Simulation summary

r2SCAN+rVV10 run on Si(100)-(2×1), with one Br on each dimer atom, etch step (*Si)2SiBr2 + Br(g) → (*Si)SiBr3 + *Si• (Br• breaking the Si-Si back bond; once the site has reacted with 1 Br2), 1.18 nm² cell (remark: not checked against measurements; includes the strain of a crowded layer; its electronic state is in doubt; one ligand starts as a bridge to another atom; other bonds change too; without the halogen atom's spin-orbit coupling) finished: E_ads before reaction (negative = bound) = -0.43 eV
RPBE//r2SCAN+rVV10 run on OH-terminated α-cristobalite SiO2(101), 4.9 single SiOH/nm², reaction O-Hf(NEtMe)3* + O3 → O-Hf(NEtMe)2(NMeCHMe-OOOH)* (oxidant's insertion; following O-H* + Hf(NEtMe)4 → O-Hf(NEtMe)3* + HNEtMe; the grafted Hf is bonded to one O and one OH of the surface), lateral cell area of 1.63 nm² (remark: not checked against measurements; an electron probably moves on adsorption; its electronic state is in doubt; the surface has already gained unpaired spins) finished: E_ads before reaction (negative = bound) = -0.65 eV